Computed values

crystal  case  functional  remark  ΔN_Bader of the electrode due to the defect (positive for electrons gained)  atoms-in-molecules (AIM) net charge on the fluorine atom [e]
F replacing O in the TiN(111)/m-HfO₂(001)/TiN(111) MIM stack  2.2 Å from the electrode's outer plane at interface 1, at a site bonded to 2 Hf + 1 Ti, 6.3×10¹³ per cm²  DFT (PBEsol)  one site in one model  0.21  -0.82